DFT results

| Crystal | Space group | Case | Theory | Remark | Energy of formation [eV] |
|---|---|---|---|---|---|
| Ca2Rh3AgO8 | R3m | neutral calcium monovacancy (V_{Ca}) (6-fold site), 56-atom cell, chemical potentials of the pure elements | r²SCAN | - | 7.30 |
| Ba2Pd4AuSn3 | P-4m2 | neutral tin monovacancy (V_{Sn}) (4-fold site), 40-atom cell, chemical potentials of the pure elements | r²SCAN | doubtful | 1.42 |
| Nb4Rh | R-3m | neutral carbon interstitial defect (C_{i}), 35-atom cell, Nb-rich growth conditions | vdW-DF-cx | doubtful: it includes the strain energy of another functional's geometry | -0.08 |
| Sr2TeBr2 | P-3m1 | neutral bromine monovacancy (V_{Br}), 30-atom cell, chemical potentials of the pure elements | r²SCAN+D3(BJ) | - | 4.38 |
| NaBaTa2O6 | Cmmm | neutral oxygen monovacancy (V_{O}) (site 2 of 2), 30-atom cell, chemical potentials of the pure elements | r²SCAN+D3(BJ) | doubtful: it includes the strain energy of another functional's geometry | 7.13 |
| Ti6TaSiC4 | P-6m2 | neutral Ta vacancy, 48-atom cell, from the pure elements | r²SCAN | - | 2.47 |
| Fr2WF6 | Fm-3m | neutral francium monovacancy (V_{Fr}), 36-atom cell, chemical potentials of the pure elements | TM | doubtful: it includes the strain energy of another functional's geometry | 1.99 |
| Sr2CaPbTe4 | P2/m | neutral oxygen interstitial defect (O_{i}), 32-atom cell, chemical potentials of the pure elements | r²SCAN | - | -1.49 |
| InHS | P-1 | neutral indium monovacancy (V_{In}), 24-atom cell, chemical potentials of the pure elements | PBEsol+D3 | doubtful: it includes the strain energy of another functional's geometry | 2.64 |
| HgMnO3 | R-3 | neutral oxygen monovacancy (V_{O}), 40-atom cell, chemical potentials of the pure elements | r²SCAN+rVV10 | - | 2.29 |
| Hf4NO | P-1 | neutral nitrogen monovacancy (V_{N}), 36-atom cell, chemical potentials of the pure elements | PBEsol | - | 3.83 |
| ZrPd14Au | P4/mmm | neutral O interstitial, 32-atom cell, from the pure elements | TM | doubtful: it includes the strain energy of another functional's geometry | 0.14 |